DFT results

DFT-LDA run on Mg₂Zn₂S₃Se (R3m), Ga_Zn center (next to 4 S), substitution level 1/8 (remark: doubtful: it includes the strain energy of another functional's geometry) finished: substitutional energy = 1.35 eV
PET-OMat-S (machine-learned potential) run on ScHfRhZn (P4mm) finished: lowest zone-center optical phonon frequency (negative if imaginary) = 107.9 cm^-1